First-principles data

Compound	Space group	Theory	Mean radius of the first coordination shell around the potassium site [Å]
K2AsGeH	P2_1/m, monoclinic	r2SCAN+rVV10	2.627